| crystal | system | theory | remark | In 1s binding energy shift in the initial-state approximation, relative to the In mean in the pristine film [eV] | change in the atom's initial-state In 1s binding energy on introducing the defect [eV] |
|---|---|---|---|---|---|
| amorphous InGaZnO4 quenched at 270 K/ps | In atom (bonded to 6 O; to 5 O without the defect; 2.73 Å from the defect) at interstitial H (charge -1; as a hydroxyl; nearest metals In at 2.7 Å, In at 2.8 Å, Ga at 3.2 Å, In at 3.5 Å and Zn at 3.5 Å) | r²SCAN | not checked against measurements; a learned potential made the glass; it may ionize in a larger cell; metals trap two of the electrons, and in HSE06 such forms are almost never as stable as charge +1; without the cell's charged background, about 0.2 eV higher per unit of positive charge; with the core hole its sign may differ | -0.11 | -0.36 |